Task: estimate the r2SCAN+rVV10 result for Ag8GeTe6 [Pmn2_1, #31].
Answer: electric field gradient V_zz at Ge -1.00 ×10²¹ V/m², germanium electric field gradient (EFG) asymmetry parameter 0.79, absolute value of the nuclear quadrupole coupling constant of germanium 4.73 MHz and maximum germanium nuclear quadrupole resonance (NQR) frequency 0.747 MHz

Q: What does r2SCAN+rVV10 give for ordered Rb2Se0.8S0.2 [I4/m, #87]?
A: The incompressibility is 17 GPa.